hydroxylated rutile SnO2(110) with surface densities of 4.7 terminal and 4.7 bridging OH per nm², O atom (in CHO2; bonded to C, and to Sn of the surface) of the adsorbed product of the step OH* + HCOOH → O2CH* + H2O, coverage = 0.78/nm2 by r2SCAN on r2SCAN+rVV10 geometries (remark: the product may have lower forms) => Bader charge of O (ground state) -1.25 e, Bader charge of O (with the core hole, counting its charge) -0.73 e, adsorbate's gain of Bader electrons with the core hole (which overstates the charge transfer) 0.23
fluorinated wurtzite ZnO(10-10), with 11.9 F per nm², O atom (bonded to C, and to Zn of the surface) of intact adsorbed HCOOH, coverage 0.75 per nm² by r2SCAN on r2SCAN+rVV10 geometries (remark: the surface is metastable, as it has a lower form; at best metastable, as a reacted form is lower) => Bader charge of O (ground state) -1.23 e, Bader charge of O (with the core hole, counting its charge) -0.71 e, adsorbate's gain of Bader electrons with the core hole (which overstates the charge transfer) 0.16
beta-gallium oxide, In substitutional on Ga paired with a Hf substitutional on Ga, q = +1, 6-fold coordinated Ga site, host Ga–O bond lengths 1.94–2.07 Å by r2SCAN => Bader charge of O (mean over 2 atoms 1.4 Å from the defect's centre) -1.33 e, Bader charge of O (mean over 2 atoms 2.5 Å from the defect's centre) -1.29 e, Bader charge of O (mean over 2 atoms 2.6 Å from the defect's centre) -1.31 e, Bader charge of Ga (one atom 2.7 Å from the defect's centre) 2.00 e, Bader charge of Ga (one atom 2.8 Å from the defect's centre) 2.00 e, Bader charge of O (mean over 2 atoms 3.3 Å from the defect's centre) -1.31 e
hydroxylated hexagonal La2O3(0001), with 10.0 OH per nm², O atom (in C3H8AlO2; bonded to H and Al; accepting an H bond from O) of the adsorbed product of the step O-AlMe(OiPr)* + H2O → O-Al(OH)(OiPr)* + CH4 (earlier: AlMe2(OiPr) monomer binds at O-H and loses Me as CH4), coverage 0.83 per nm² by r2SCAN on r2SCAN+rVV10 geometries (remark: one of several forms of this termination; the surface is metastable, as it has a lower form; the product may have lower forms) => Bader charge of O (ground state) -1.44 e
amorphous SiO2 with a surface OH density of 4.1 nm⁻², O atom (in C2H7O3Si; bonded to H and Si; donating an H bond to O) of the adsorbed product of the step O-Si(OMe)3* + H2O → O-Si(OH)(OMe)2* + MeOH (earlier: Si(OMe)4 binds at O-H and loses OMe as MeOH), coverage = 0.69/nm2 by r2SCAN on r2SCAN+rVV10 geometries (remark: one small patch, and a learned potential made the glass; the surface is metastable, as it has a lower form; the product may have lower forms) => Bader charge of O (ground state) -1.52 e, Bader charge of O (with the core hole, counting its charge) -0.87 e, adsorbate's gain of Bader electrons with the core hole (which overstates the charge transfer) 0.13
aminated m-HfO2(001) (3.8 μ-NH2 nm⁻², 3.8 μ-OH nm⁻²), O atom (bonded to H and O; accepting an H bond from N, donating an H bond to O) of intact adsorbed H2O2, coverage = 0.95/nm2 by r2SCAN on r2SCAN+rVV10 geometries (remark: the surface is metastable, as it has a lower form) => Bader charge of O (ground state) -0.69 e
cubic yttrium oxide (Ia-3, cubic), O vacancy paired with a Ge substitutional on Y, q = -3, 6-fold coordinated Y site, host Y–O bond lengths 2.25–2.33 Å by r2SCAN => Bader charge of O (one atom 2.3 Å from the defect's centre) -1.38 e, Bader charge of Y (one atom 2.9 Å from the defect's centre) 2.13 e, Bader charge of Y (mean over 2 atoms 3.0 Å from the defect's centre) 2.07 e, Bader charge of O (one atom 3.1 Å from the defect's centre) -1.45 e, Bader charge of O (one atom 3.3 Å from the defect's centre) -1.43 e, Bader charge of O (one atom 3.4 Å from the defect's centre) -1.43 e
hydroxylated anatase TiO2(001) surface (4.7 terminal OH/nm²), surface O atom (bonded to H and Ti, and to In of the adsorbate; donating an H bond to O; 0.1 Å below the adsorbate-free surface's top heavy atom) beside intact adsorbed InMe3, coverage = 0.78/nm2 by r2SCAN on r2SCAN+rVV10 geometries (remark: the real surface's full reconstruction is left out) => Bader charge of O (ground state) -1.25 e, Bader charge of O (with the core hole, counting its charge) -0.80 e
HZO (Pc, monoclinic), Sc substitutional on Hf paired with a N substitutional on O, ferroelectric orthorhombic phase with alternating (001) planes of Hf and Zr, q = 0, at the O site neighboring 2 Hf at 2.04–2.13 Å and 1 Zr at 2.17 Å by r2SCAN => Bader charge of O (one atom 1.4 Å from the defect's centre) -0.93 e, Bader charge of O (one atom 2.2 Å from the defect's centre) -1.35 e, Bader charge of O (one atom 2.4 Å from the defect's centre) -1.31 e, Bader charge of O (one atom 2.6 Å from the defect's centre) -1.33 e, Bader charge of Zr (one atom 2.7 Å from the defect's centre) 2.64 e, Bader charge of O (one atom 2.9 Å from the defect's centre) -1.34 e
clean diamond C(100)(2×1), symmetric-dimer reconstruction, O atom (in C5H7O2; bonded to 2 C) of reacted acetylacetone (enol) (split into C5H7O2 (on C) and H (on C)), coverage = 0.99/nm2 by r2SCAN on r2SCAN+rVV10 geometries (remark: other products may be lower) => Bader charge of O (ground state) -1.05 e, Bader charge of O (with the core hole, counting its charge) -0.63 e, adsorbate's gain of Bader electrons with the core hole (which overstates the charge transfer) 0.38
GaN(10-10), with one F on each top Ga and one H on each top N, O atom (in Cl2MoO2; bonded to Mo) of reacted MoO2Cl2 (turned into Cl2FMoO2 (with F from the slab, on F and Ga)), coverage = 1.01/nm2 by r2SCAN on r2SCAN+rVV10 geometries (remark: other products may be lower) => Bader charge of O (ground state) -0.67 e, Bader charge of O (with the core hole, counting its charge) -0.44 e, adsorbate's gain of Bader electrons with the core hole (which overstates the charge transfer) 0.26
an extra O atom in amorphous W39Si23N38, in one cell, at the highest saddle of the easiest endless path, with nearby atoms Si 1.70, Si 1.81, N 2.34 Å away by r2SCAN (remark: a learned potential made the glass) => Bader charge of O -1.57 e, rough partial volume of O 5.2 Å³, largest displacement of a host atom (one of Si) 0.98 Å
bare monoclinic ZrO2(-111), O atom (bonded to C; 2.9 Å above the adsorbate-free surface's top heavy atom; one of 2 alike) of intact adsorbed W(CO)6, coverage 0.75 per nm² by r2SCAN on r2SCAN+rVV10 geometries => Bader charge of O (ground state) -1.16 e, Bader charge of O (with the core hole, counting its charge) -0.69 e, adsorbate's gain of Bader electrons with the core hole (which overstates the charge transfer) 0.14, range of the initial-state O 1s shifts over the like atoms (highest less lowest) 0.20 eV
β-Si3N4(10-10) (4.5 NH2/nm², 4.5 NH/nm²), O atom (in O2; bonded to O; accepting an H bond from N) of reacted O3 (split into H2NO (with NH2 from the slab, with no bond to the surface) and O2 (on Si)), coverage = 0.76/nm2 by r2SCAN on r2SCAN+rVV10 geometries (remark: other products may be lower; less sure, as electrons probably drifted into a level that the hole pulls down) => Bader charge of O (with the core hole, counting its charge) -0.16 e, adsorbate's gain of Bader electrons with the core hole (which overstates the charge transfer) 0.56
clean In0.5Ga0.5As(110) slab, O atom (in OH; bonded to H, and to Ga of the surface; accepting an H bond from O) of reacted H2O2 (split into OH (on As) and OH (on Ga)), coverage = 0.69/nm2 by r2SCAN on r2SCAN+rVV10 geometries (remark: the alloy is an ordered stand-in; other products may be lower) => Bader charge of O (ground state) -1.29 e, Bader charge of O (with the core hole, counting its charge) -0.83 e, adsorbate's gain of Bader electrons with the core hole (which overstates the charge transfer) 0.32
Ir(111), with a quarter layer of O in fcc hollows (2×2), O atom (bonded to C; one of 2 alike) of intact adsorbed Co(CO)3(NO), coverage 0.98 per nm² by r2SCAN on r2SCAN+rVV10 geometries (remark: partly dissociated, with a bond stretched by over 18%; at best metastable, as a reacted form is lower) => Bader charge of O (ground state) -1.12 e, Bader charge of O (with the core hole, counting its charge) -0.71 e, adsorbate's gain of Bader electrons with the core hole (which overstates the charge transfer) 0.87, range of the initial-state O 1s shifts over the like atoms (highest less lowest) 0.18 eV